DFT results

According to r²SCAN, Cd2Ce3As6 (No. 2) has a centre of gravity of the occupied As 4s states with respect to the Fermi energy of -10.67 eV, an As 4p orbital occupancy per atom of 3.7 and a centre of gravity of the occupied As 4p states with respect to the Fermi energy of -2.69 eV.

At the HSE06 level, Cs4EuMg3F12 (R-3m) shows a theoretical minimum direct band gap of 3.10 eV.

At the r²SCAN level, Hf3Se4 (P63/m) shows a CIE L* of 57, a CIELAB a* of 7, a b* coordinate in CIELAB colour space of -2 and a chroma (C*_ab) of 8.

At the r²SCAN level, RhPd2Sb6 (P-31m) shows a closest Pd–Sb contact distance of 2.66 Å and a closest Rh–Sb contact distance of 2.67 Å.

According to r²SCAN, RbNpGeO5 (C2/c) has a theoretical band gap of 1.11 eV.

According to r²SCAN, Rh2Hf2Sc (No. 63) has a Bader volume averaged over Sc sites of 10.9 Å^3, a Bader volume averaged over Hf sites of 16.4 Å^3 and a Bader volume averaged over Rh sites of 23.2 Å^3.

At the r²SCAN level, V2YSi2 (No. 139) shows a real part of the relative permittivity at 633 nm of 0.88 and an imaginary relative permittivity (2nk) at 633 nm of 22.

At the r2SCAN+rVV10 level, C8H12ClNO6 (No. 2) shows an EFG tensor eigenvalue V_zz for N of 1.75 ×10²¹ V/m², an EFG asymmetry parameter η at the N site of 0.40, an absolute value of eQV_zz/h at the nitrogen nucleus of 0.865 MHz, a highest pure quadrupole resonance frequency of nitrogen of 0.736 MHz, an EFG tensor eigenvalue V_zz for Cl of 0.82 ×10²¹ V/m² and an EFG asymmetry parameter η at the Cl site of 0.63.